## aqueous-phase [Ga(C6H12NO4)(H2O)2]2+, octahedral, singlet, ligand bound by 2 alcohol OH, 1 amine N and 1 carboxyl O, protonated at coordinated alcohol O ×2; ligand, in any protonation state: bicinate
ωB97M-V/SMD//B3LYP-D4 with no outer waters results
Wiberg bond index (WBI) for Ga–O(carboxyl): 0.49
WBI(Ga–OH), ligand alcohol: 0.36
Ga–N(amine) Wiberg bond index: 0.39
lowest Ga–O(H2O) WBI: 0.38
maximum Ga–OH₂ Wiberg bond index: 0.43